Computed values

formula	symmetry	system	method	remark	result
bimolecular gas-phase exchange Ni(CH2CHCH2)2 + BH3 → NiH(CH2CHCH2) + BH2CH2CHCH2	-	-	ωB97X-D3(BJ)	-	distance between the Ni and C atoms of the reacting bond in the first reactant 1.97 Å; BO_Mayer(Ni–C) of the reacting bond in reactant 1 1.75; Hirshfeld charge q_Ni in reactant 1 0.10 e; length of the reacting B–H bond in the second reactant 1.20 Å; Mayer bond order of the reacting B-H bond in the second reactant 0.98; net atomic charge of B in the second reactant from Hirshfeld analysis 0.18 e
nitrided SiO2 on Si0.75Ge0.25(110) strained to Si	-	Si atom (bonded to 4 O at 1.62 to 1.66 Å; 4.8 Å into the amorphous SiO2 from the interface) in a stack	hybrid DFT (HSE06)	one small model of the interface	Si IAO charge (ground state) 1.84 e
In-adatom-stabilized clean InN(0001)-(2×2) surface	-	neutral O atom on N's site, 1.30 nm² cell	RPBE//r²SCAN+rVV10	r2SCAN+rVV10 missed its lab check; the polar slab has an unscreened field	E_seg (layer 6 → layer 2), negative if favorable -0.63 eV; fourth-layer segregation energy, referenced to the sixth layer, negative if favourable -0.07 eV
amorphous Al2O3 between W(110) electrodes with 6.2 more O per nm²	-	Al atom (bonded to 3 O at 1.76 to 1.79 Å and 1 W at 2.81 Å; 3.3 Å from the defect's centre; 2.6 Å into the amorphous Al2O3 from the electrode's outer plane) at Cl on O's site (1.8 Å into the amorphous Al2O3 from the electrode's outer plane) in a stack	DFT (r2SCAN)	one small model of the interface; the stack has a lower, rebuilt form; includes a wider rearrangement of the stack; atoms move off their sites	net atomic charge of Al from Bader analysis of the ground state 2.35 e; number of electrons gained by the core-ionized atom in bands within ~1 eV of EF 0.01
bare ruthenium(0001)	-	inhibitor layer of butanethiol (bound by BuSH → C4H9S* + ½ H2), 1.57 nm² cell	RPBE//r²SCAN+rVV10	r2SCAN+rVV10 missed its lab check on layers' densities and losses	coverage-dependent reaction energy per added molecule (4.4 to 5.1 molecules per nm²) 0.33 eV; coverage-dependent reaction energy per added molecule (5.1 to 5.7 molecules per nm²) 0.21 eV; coverage-dependent reaction energy per added molecule (5.7 to 6.3 molecules per nm²) 3.10 eV
Pd2BiO4	P-1, #2	r2SCAN structure, axes a < b < c	r²SCAN + spin-orbit coupling + Boltzmann transport with a constant mean free path	not checked against measurements; it has a gap, or nearly one, in some functional, so may be no metal	transverse orbital magnetoresistance Δρ/ρ at Bλ = 100 T nm (averaged over three axes) 1.5 %; transverse orbital magnetoresistance Δρ/ρ at Bλ = 1000 T nm (averaged over three axes) 51 %; orbital magnetoresistance with field parallel to current (average of three axes, B times mean free path = 100 T nm) 0.76 %; orbital magnetoresistance with field parallel to current (average of three axes, B times mean free path = 1000 T nm) 22 %
low-density amorphous InGaZnO4 (5.53 g/cm³)	-	O atom (bonded to 1 In and 2 Ga; 2.64 Å from the defect) at an O vacancy holding one H (charge +1; as H on metal; the missing O was bonded to 2 In and 1 Ga; nearest metals Ga at 2.0 Å, In at 2.1 Å, In at 2.7 Å, Ga at 3.0 Å and Zn at 3.3 Å)	HSE06 on r²SCAN geometries	such values missed their lab check; a learned potential made the glass	C_Q(¹⁷O) 5.36 MHz
amorphous oxide of Ga and Zn in the atomic ratio 2:1	-	H atom (neighbours Zn at 1.71 Å (which has 3 O), Ga at 1.76 Å (4 O); nearest O at 2.45 and 2.56 Å) at an O vacancy holding one H (charge 0; as H on metal; the missing O was bonded to 2 Ga and 2 Zn; nearest metals Zn at 1.7 Å, Ga at 2.1 Å, Zn at 2.4 Å, Ga at 2.5 Å and Ga at 3.5 Å)	LAK on r²SCAN geometries	not checked against measurements; a learned potential made the glass; this form is never the stable one in HSE06	one-third of the trace of the ¹H hyperfine tensor 3.3 MHz; weakest principal hyperfine coupling to the hydrogen-1 nucleus 2.2 MHz; principal value of A(¹H) with the second-largest magnitude 2.5 MHz; principal value of A(¹H) with the largest magnitude 5.2 MHz
magnesium- and hafnium-codoped wurtzite Al0.75Sc0.25N, with 4.17% and 4.17% of cation sites occupied, respectively	-	stress-free, one quasi-random Al32Sc12Hf2Mg2N48 cell	DFT (r2SCAN)	-	static k value perpendicular to the c-axis at fixed strain 9.32; κ33 (static, fixed strain) 12.64
HfCl4⁻ + PH3 channel of dissociative attachment to HfCl4(PH3) in the gas phase	-	-	ωB97M-V//ωB97X-D3(BJ)	not checked against measurements	thermochemical threshold at 0 K -0.80 eV
quartz (SiO2)	P3221, #154	substitutional carbon on the oxygen site, charge 0, spin 1, about C1 symmetry, nucleus: O with 2 Si at 1.61 to 1.62 Å, 2.79 Å from the atom with the most spin	DD-PBE0 on HSE06 geometries	-	isotropic hyperfine interaction with the oxygen-17 nucleus -2.44 MHz; anisotropic ¹⁷O hyperfine coupling constant b (A∥ = a + 2b) -2.02 MHz; ¹⁷O quadrupole coupling constant -5.26 MHz; net spin within the atom's Voronoi cell 0.025 electrons
oxygen adatom on titanium (0001)	-	-	transition-state theory on r²SCAN+rVV10 with PBEsol's prefactor	this method missed its lab check on barriers	rate constant k_hop(25 °C) per path, easiest direction 130 s⁻¹; rate constant k_hop(100 °C) per path, easiest direction 20000 s⁻¹; rate constant k_hop(250 °C) per path, easiest direction 6.1e+06 s⁻¹; rate constant k_hop(400 °C) per path, easiest direction 1.5e+08 s⁻¹
V_O in amorphous In-Ga-Zn-O (In:Ga:Zn = 1:2:1 at. ratio)	-	-	HISS	a learned potential made the glass; not checked against measurements	site-to-site standard deviation of the minimum single-hop vacancy migration barrier, q = +2 0.43 eV
pre-reaction complex of the gas-phase ligand exchange Ga(C2H5)3 + AlCl3 → Ga(C2H5)2Cl + Al(C2H5)Cl2	-	singlet	PBE0-D3(BJ)//ωB97X-D3(BJ)	not checked against measurements	enthalpy minus the summed enthalpies of the isolated reactants, all at 298 K -46.2 kJ mol⁻¹
H_i in a-Ga2O3	-	-	HISS	a learned potential made the glass; not checked against measurements	σ over sites of the lowest single-hop barrier, proton hopping to another O, charge +1 0.21 eV; standard deviation among sites of the lowest single-hop barrier for hydrogen hopping from a metal to a hydroxyl, charge state -1 0.46 eV
bimolecular gas-phase exchange SiBr4 + AlCl3 → SiBr3Cl + AlBrCl2	-	-	ωB97X-D3(BJ)	-	distance between the Si and Br atoms of the reacting bond in the first reactant 2.18 Å; BO_Mayer(Si–Br) of the reacting bond in reactant 1 1.26; Hirshfeld charge q_Si in reactant 1 0.25 e; length of the reacting Al–Cl bond in the second reactant 2.07 Å; Mayer bond order of the reacting Al-Cl bond in the second reactant 1.27; net atomic charge of Al in the second reactant from Hirshfeld analysis 0.54 e